At the DFT-r2SCAN level, a Zn atom (bonded to 4 O; to 5 O without the defect; 3.17 Å from the defect) at interstitial H (charge -1; as a hydroxyl; nearest metals Ga at 2.4 Å, Zn at 2.5 Å, Zn at 2.6 Å, Zn at 2.7 Å and Ga at 2.9 Å) in a-In–Ga–Zn–O with cation ratio In:Ga:Zn = 1:3:6 (remark: not checked against measurements; a learned potential made the glass; metals trap two of the electrons, and in HSE06 such forms are almost never as stable as charge +1; includes a lasting rearrangement of the glass; without the cell's charged background, about 0.2 eV higher per unit of positive charge; with the core hole its sign may differ) shows an initial-state Zn 1s binding energy relative to the average for zinc in the defect-free film of -0.05 eV and an initial-state ΔBE(Zn 1s) vs. the same atom without the defect of -0.15 eV.
At the DFT-r2SCAN level, a Zn atom (bonded to 4 O; 3.47 Å from the defect) at an O vacancy holding one H (charge -1; as H on metal; the missing O was bonded to 2 Ga and 2 Zn; nearest metals Ga at 1.8 Å, Zn at 2.5 Å, Ga at 2.9 Å, In at 3.3 Å and Zn at 3.5 Å) in a-InGaZnO4 (low density, 5.24 g/cc) (remark: not checked against measurements; a learned potential made the glass; it may ionize in a larger cell; metals trap two of the electrons, and in HSE06 such forms are almost never as stable as charge +1; includes a lasting rearrangement of the glass; without the cell's charged background, about 0.2 eV higher per unit of positive charge; with the core hole its sign may differ) shows an initial-state Zn 1s binding energy relative to the average for zinc in the defect-free film of 0.04 eV and an initial-state ΔBE(Zn 1s) vs. the same atom without the defect of 0.00 eV.
At the DFT-r2SCAN level, a Zn atom (bonded to 4 O; 3.96 Å from the defect) at an O vacancy (charge 0; the missing O was bonded to 3 Ga; nearest metals Ga at 1.4 Å, Ga at 1.7 Å, Ga at 1.9 Å, Zn at 3.5 Å and Zn at 3.5 Å) in amorphous In-Ga-Zn oxide (In:Ga:Zn = 1:3:2) (remark: not checked against measurements; a learned potential made the glass; with the core hole its sign may differ) shows an initial-state Zn 1s binding energy relative to the average for zinc in the defect-free film of -0.33 eV and an initial-state ΔBE(Zn 1s) vs. the same atom without the defect of -0.21 eV.
At the DFT-r2SCAN level, a Zn atom (neighbours O at 1.97, 1.98 and 2.02 Å; H at 1.63 Å; nearest metal Zn at 2.63 Å; 1.63 Å from the defect) at an O vacancy holding two H (charge 0; as two H on metals; the missing O was bonded to 1 In and 3 Zn; nearest metals Zn at 1.9 Å, Zn at 2.1 Å, Zn at 2.3 Å, In at 2.6 Å and Zn at 3.1 Å) in a-In–Ga–Zn–O with cation ratio In:Ga:Zn = 1:1:4 (remark: not checked against measurements; a learned potential made the glass; with the core hole its sign may differ) shows an initial-state Zn 1s binding energy relative to the average for zinc in the defect-free film of 0.66 eV and an initial-state ΔBE(Zn 1s) vs. the same atom without the defect of 0.44 eV.
According to DFT-r2SCAN, a Zn atom (bonded to 3 O; to 4 O without the defect; 3.72 Å from the defect) at an O vacancy holding one H (charge -1; as H on metal; the missing O was bonded to 3 In and 1 Zn; nearest metals Zn at 1.9 Å, In at 2.2 Å, In at 2.6 Å, In at 3.1 Å and Zn at 3.7 Å) in a-In–Ga–Zn–O with cation ratio In:Ga:Zn = 1:1:2 (remark: not checked against measurements; a learned potential made the glass; metals trap two of the electrons, and in HSE06 such forms are almost never as stable as charge +1; includes a lasting rearrangement of the glass; without the cell's charged background, about 0.2 eV higher per unit of positive charge; with the core hole its sign may differ) has an initial-state Zn 1s binding energy relative to the average for zinc in the defect-free film of 0.60 eV and an initial-state ΔBE(Zn 1s) vs. the same atom without the defect of -0.19 eV.
According to DFT-r2SCAN, a Zn atom (bonded to 4 O; 3.40 Å from the defect) at an O vacancy (charge 0; the missing O was bonded to 2 Ga and 1 Zn; nearest metals Ga at 1.6 Å, Ga at 1.6 Å, Zn at 2.9 Å, Zn at 3.4 Å and Zn at 3.4 Å) in a-Ga-Zn-O (cation ratio Ga:Zn = 1:2) (remark: not checked against measurements; a learned potential made the glass; includes a lasting rearrangement of the glass; with the core hole its sign may differ) has an initial-state Zn 1s binding energy relative to the average for zinc in the defect-free film of 0.90 eV and an initial-state ΔBE(Zn 1s) vs. the same atom without the defect of 0.20 eV.
At the DFT-r2SCAN level, a Zn atom (bonded to 4 O; to 5 O without the defect; 3.97 Å from the defect) at an O vacancy holding one H (charge +1; as H on metal; the missing O was bonded to 1 In, 1 Ga and 2 Zn; nearest metals Zn at 1.9 Å, In at 2.0 Å, Ga at 2.9 Å, Zn at 3.5 Å and Zn at 3.6 Å) in a-In–Ga–Zn–O with cation ratio In:Ga:Zn = 5:1:6 (remark: not checked against measurements; a learned potential made the glass; includes a lasting rearrangement of the glass; without the cell's charged background, about 0.2 eV higher per unit of positive charge; with the core hole its sign may differ) shows an initial-state Zn 1s binding energy relative to the average for zinc in the defect-free film of 0.72 eV and an initial-state ΔBE(Zn 1s) vs. the same atom without the defect of 0.42 eV.
At the DFT-r2SCAN level, a Zn atom (bonded to 4 O; 2.38 Å from the defect) at interstitial H (charge +1; as a hydroxyl; nearest metals Zn at 2.4 Å, Zn at 2.5 Å, In at 2.8 Å, Ga at 3.0 Å and In at 3.1 Å) in a-In–Ga–Zn–O with cation ratio In:Ga:Zn = 2:1:2 (remark: not checked against measurements; a learned potential made the glass; without the cell's charged background, about 0.2 eV higher per unit of positive charge; with the core hole its sign may differ) shows an initial-state Zn 1s binding energy relative to the average for zinc in the defect-free film of 0.09 eV and an initial-state ΔBE(Zn 1s) vs. the same atom without the defect of 0.30 eV.
At the DFT-r2SCAN level, a Zn atom (with a share of the trapped electrons; neighbours O at 1.96, 2.06 and 2.07 Å; nearest metal In at 2.62 Å; 2.63 Å from the defect) at interstitial H (charge -1; as a hydroxyl; nearest metals Zn at 2.3 Å, Zn at 2.6 Å, Zn at 2.6 Å, Zn at 2.6 Å and Zn at 2.7 Å) in a-In-Zn-O (cation ratio In:Zn = 1:2) (remark: not checked against measurements; a learned potential made the glass; it may ionize in a larger cell; metals trap two of the electrons, and in HSE06 such forms are almost never as stable as charge +1; without the cell's charged background, about 0.2 eV higher per unit of positive charge; with the core hole its sign may differ) shows an initial-state Zn 1s binding energy relative to the average for zinc in the defect-free film of 0.68 eV and an initial-state ΔBE(Zn 1s) vs. the same atom without the defect of 0.54 eV.
At the DFT-r2SCAN level, a Zn atom (bonded to 5 O; 2.73 Å from the defect) at an O vacancy holding two H (charge +2; as one H on metal and a hydroxyl; the missing O was bonded to 1 In and 3 Zn; nearest metals Zn at 1.9 Å, Zn at 1.9 Å, In at 2.4 Å, Zn at 2.5 Å and Zn at 3.0 Å) in a-In-Zn-O (cation ratio In:Zn = 1:3) (remark: not checked against measurements; a learned potential made the glass; without the cell's charged background, about 0.2 eV higher per unit of positive charge; with the core hole its sign may differ) shows an initial-state Zn 1s binding energy relative to the average for zinc in the defect-free film of 0.12 eV and an initial-state ΔBE(Zn 1s) vs. the same atom without the defect of 0.33 eV.
At the DFT-r2SCAN level, a Zn atom (bonded to 4 O; 3.58 Å from the defect) at an O vacancy (charge 0; the missing O was bonded to 2 Ga and 2 Zn; nearest metals Ga at 1.4 Å, Ga at 1.6 Å, Zn at 2.1 Å, Zn at 2.6 Å and Ga at 3.4 Å) in a-Ga-Zn-O (cation ratio Ga:Zn = 2:1) (remark: not checked against measurements; a learned potential made the glass; with the core hole its sign may differ) shows an initial-state Zn 1s binding energy relative to the average for zinc in the defect-free film of -0.39 eV and an initial-state ΔBE(Zn 1s) vs. the same atom without the defect of 0.03 eV.
According to DFT-r2SCAN, a Zn atom (neighbours O at 1.89, 1.93, 2.05 and 2.19 Å; nearest metal In at 3.12 Å; 2.07 Å from the defect) at an O vacancy (charge +2; the missing O was bonded to 2 In, 1 Ga and 1 Zn; nearest metals Zn at 2.1 Å, In at 2.4 Å, Ga at 2.5 Å, In at 2.7 Å and Zn at 3.3 Å) in a-In–Ga–Zn–O with cation ratio In:Ga:Zn = 3:1:1 (remark: not checked against measurements; a learned potential made the glass; includes a lasting rearrangement of the glass; without the cell's charged background, about 0.2 eV higher per unit of positive charge; with the core hole its sign may differ) has an initial-state Zn 1s binding energy relative to the average for zinc in the defect-free film of 0.39 eV and an initial-state ΔBE(Zn 1s) vs. the same atom without the defect of 0.56 eV.
At the DFT-r2SCAN level, a Zn atom (bonded to 4 O; 3.89 Å from the defect) at interstitial H (charge -1; as H on metal; nearest metals In at 1.8 Å, Ga at 2.2 Å, Zn at 2.3 Å, In at 3.1 Å and In at 3.3 Å) in a-In–Ga–Zn–O with cation ratio In:Ga:Zn = 3:1:2 (remark: not checked against measurements; a learned potential made the glass; usually not the lowest form at this charge; without the cell's charged background, about 0.2 eV higher per unit of positive charge; with the core hole its sign may differ) shows an initial-state Zn 1s binding energy relative to the average for zinc in the defect-free film of -0.07 eV and an initial-state ΔBE(Zn 1s) vs. the same atom without the defect of -0.22 eV.
At the DFT-r2SCAN level, a Zn atom (neighbours O at 1.88, 1.98 and 2.01 Å; H at 1.61 Å; nearest metal Zn at 3.15 Å; 1.61 Å from the defect) at an O vacancy holding one H (charge +1; as H on metal; the missing O was bonded to 1 Ga and 3 Zn; nearest metals Zn at 1.7 Å, Zn at 1.8 Å, Zn at 2.6 Å, Ga at 3.2 Å and Ga at 3.2 Å) in a-Ga-Zn-O (cation ratio Ga:Zn = 1:1) (remark: not checked against measurements; a learned potential made the glass; includes a lasting rearrangement of the glass; without the cell's charged background, about 0.2 eV higher per unit of positive charge; with the core hole its sign may differ) shows an initial-state Zn 1s binding energy relative to the average for zinc in the defect-free film of 0.44 eV and an initial-state ΔBE(Zn 1s) vs. the same atom without the defect of 0.78 eV.
At the DFT-r2SCAN level, a Zn atom (bonded to 4 O; 2.77 Å from the defect) at an O vacancy holding two H (charge 0; as two H on metals; the missing O was bonded to 3 In and 1 Zn; nearest metals Zn at 1.9 Å, In at 2.1 Å, In at 2.2 Å, In at 2.7 Å and Zn at 3.2 Å) in a-In-Zn-O (cation ratio In:Zn = 1:1) (remark: not checked against measurements; a learned potential made the glass; with the core hole its sign may differ) shows an initial-state Zn 1s binding energy relative to the average for zinc in the defect-free film of -0.04 eV and an initial-state ΔBE(Zn 1s) vs. the same atom without the defect of 0.10 eV.
At the DFT-r2SCAN level, a Zn atom (bonded to 4 O; 3.44 Å from the defect) at interstitial H (charge +1; as a hydroxyl; nearest metals Zn at 2.5 Å, In at 2.6 Å, In at 2.9 Å, In at 3.1 Å and Ga at 3.2 Å) in a-In–Ga–Zn–O with cation ratio In:Ga:Zn = 4:2:3 (remark: not checked against measurements; a learned potential made the glass; without the cell's charged background, about 0.2 eV higher per unit of positive charge; with the core hole its sign may differ) shows an initial-state Zn 1s binding energy relative to the average for zinc in the defect-free film of 0.38 eV and an initial-state ΔBE(Zn 1s) vs. the same atom without the defect of 0.10 eV.